{"compound": "pair of neutral C and Pb atoms in vacuum", "system": "most stable electronic state found", "method": "scalar-relativistic r²SCAN", "HOMO energy at 1.1 Å [eV]": -6.78, "HOMO energy at 1.2 Å [eV]": -6.73, "HOMO energy at 1.3 Å [eV]": -6.60, "HOMO energy at 1.4 Å [eV]": -6.43, "HOMO energy at 1.5 Å [eV]": -6.23, "HOMO energy at 1.6 Å [eV]": -6.04}
{"compound": "pair of neutral Ag and I atoms in vacuum", "system": "most stable electronic state found", "method": "scalar-relativistic r²SCAN", "HOMO energy at 0.8 Å [eV]": -2.29, "HOMO energy at 0.9 Å [eV]": -2.06, "HOMO energy at 1 Å [eV]": -4.25, "HOMO energy at 1.1 Å [eV]": -5.60, "HOMO energy at 1.2 Å [eV]": -6.27, "HOMO energy at 1.3 Å [eV]": -6.71}